At the r2SCAN+rVV10 level, ordered CsSe₀.₅S₀.₅ (P2₁/c, No. 14) shows a K0 of 10 GPa. At the r2SCANh level, ordered MgSc₀.₁₂₅Al₁.₈₇₅GeN₄ (I4̄, No. 82) shows a theoretical fundamental gap including spin–orbit effects of 4.74 eV, a D_calc of 3.92 g cm⁻³ and a decomposition energy (negative if stable) of 57 meV per atom. According to r²SCAN, Mo₃MnB₄ (Pmm2, No. 25) has a formation enthalpy of -0.50 eV per atom. According to r²SCAN, Y₂PdGe (P2₁/m, No. 11) has a D_calc of 6.44 g cm⁻³, a decomposition energy (negative if stable) of 8 meV per atom, a cohesive energy per atom of 5.03 eV per atom and a Fermi-level density of states of 0.17 per eV per atom. According to r2SCAN+U, scaled to measurement, perovskite calcium hafnium oxide has a r²SCAN+U emission energy Eem of Mn²⁺ of 2.10 eV. According to r2SCAN, harmonic, Ba4SrAu2O8 (I4/mmm) has a lowest optical phonon frequency ω_opt(Γ) in r2SCAN (< 0 if imaginary) of 47 cm-1, a highest zone-centre mode frequency from r²SCAN, neglecting LO–TO splitting of 549 cm-1, a lowest phonon frequency at cell-doubling wave vectors from r2SCAN (negative values denote imaginary modes) of -38 cm-1, a r2SCAN imaginary soft-mode frequency (most negative value, 0 if none) of -38 cm-1 and a max. phonon freq. (r2SCAN) of 572 cm-1. According to r²SCAN, Nb2PdAl3 (P63/mmc) has a formation enthalpy of -0.64 eV per atom. At the r²SCAN level, Hg₂OS (I4̄2d, No. 122) shows a net spin moment of 0.00 Bohr magnetons per atom.